Simulation summary

At the r²SCAN on r²SCAN+rVV10 geometries level, intact adsorbed MgCp2 on (101) surface of α-cristobalite SiO2 with a single-silanol density of 4.9 nm⁻² (adsorption density 0.61 nm⁻²) (remark: partly dissociated, with a bond stretched by over 18%) shows a vacuum-level shift upon adsorption (vs. the adsorbate-free surface) of -0.03 eV.

At the r²SCAN on r²SCAN+rVV10 geometries level, intact adsorbed EtI on HfO2 (amorphous, 6.7 surface OH per nm²) (adsorption density 0.84 nm⁻²) (remark: one small patch, and a learned potential made the glass) shows a vacuum-level shift upon adsorption (vs. the adsorbate-free surface) of -0.15 eV.